- GaMoO3 [C2/c, #15]: HISS (remark: not the ground state) maximum site-projected spin moment 2.046 μ_B
- (001)-oriented BaCu2Se2 surface [Pnma, #62], 10.6 Å film: HSE12s (remark: doubtful: it includes the strain energy of another functional's geometry) surface formation energy 0.67 J/m2